DFT results

| crystal | theory | remark | log10 k_eff (s⁻¹) per molecule at 100 Pa co-reactant pressure and 200 °C | log10 k_eff (s⁻¹) per molecule at 100 Pa co-reactant pressure and 300 °C | log10 k_eff (s⁻¹) per molecule at 100 Pa co-reactant pressure and 400 °C |
|---|---|---|---|---|---|
| gas-phase reaction TiCp(NMe2)3 + SiH4 → TiCpH(NMe2)2 + SiH3(NMe2) | transition-state theory on ωB97M-V//PBE0-D3(BJ) | not checked against measurements; a lower saddle may have been missed | -8.5 | -6.8 | -5.6 |
| gas-phase reaction SiH2(NEt2)2 + H2O → SiH(NEt2)2(OH) + H2 | transition-state theory on ωB97M-V//PBE0-D3(BJ) | not checked against measurements; the barrier from the reactants' complex may be much higher | -11.6 | -9.3 | -7.7 |